First-principles data

Mg2ZnO3 [P-3m1, #164] / r2SCAN / lattice thermal conductivity along the most conductive direction at 300 K (BTE, r2SCAN) 14.30 W/m·K / lattice thermal conductivity enhancement on isotopic purification at 300 K (r2SCAN) 3.72 %